Computed values

Within GW (G0W0 from r2SCAN), RbCuO2 (space group Cmcm, no. 63) is found to have a computed band gap of 3.29 eV. Within HSE06, C24H18Cl2N2PdS2 (space group P-1) is found to have a computed direct band gap of 2.01 eV and a computed electronic band gap E_g with SOC included of 1.98 eV. BaGaBi (space group P3m1) was studied in r2SCAN+rVV10, where its convex hull distance ΔE_hull equals 59 meV/atom, its atomization energy per atom equals 3.35 eV/atom, its ρ_calc equals 6.91 g/cm³ and its formation energy with SOC equals -0.727 eV/atom. Ba4RuIr2O10 (space group Cmc21) was studied in r2SCAN, where its effective mass of electrons along the crystallographic a axis equals 2.8 m₀, its effective mass of electrons along the crystallographic c axis equals 25 m₀ and its electron effective mass along [010] equals 32 m₀. Au4InSn5 (space group Immm, no. 71) was studied in r2SCAN, where its absorptive part of the interband relative permittivity at 3 eV equals 9.7 and its absorptive part of the interband relative permittivity at 5 eV equals 3.9. Within r2SCAN, CsPtAtO6 (space group P312) is found to have a basal-plane hole effective mass of 3.4 m₀ and a hole effective mass along the c axis of 16 m₀. PrOs2 (space group Fd-3m, no. 227) was studied in r2SCAN, where its N_5d(E_F) of Pr in states/(eV·Pr atom) equals 0.33 and its N_5d(E_F) of Os in states/(eV·Os atom) equals 1.47. Within r2SCAN+rVV10, KCuAm2Se4 (space group Cmcm, no. 63) is found to have an EFG V_zz (K) of 0.43 ×10²¹ V/m², a quadrupole asymmetry parameter for potassium of 0.28, an abs(C_Q) for K of 0.624 MHz, a highest K NQR frequency of 0.316 MHz, an EFG V_zz (Cu) of 1.62 ×10²¹ V/m² and a quadrupole asymmetry parameter for copper of 0.89.